DFT results

Calculations on N on As's site next to O on As's site in zinc-blende GaAs in F-43m (charge 0, spin 1/2, about Cs symmetry, nucleus: As with 4 Ga at 2.44 to 2.55 Å, 2.55 Å from the atom with the most spin, mean of 2 alike) with PBEsol on HSE06 geometries (remark: this charge is never the stable one; the isotropic part lacks core polarization; in a test radical the isotropic part was over 25% off the all-electron value) yield a ⁷⁵As isotropic hyperfine coupling constant a_iso of 126 MHz and a b(⁷⁵As) (anisotropic hf term, A∥ = a + 2b) of 20.2 MHz.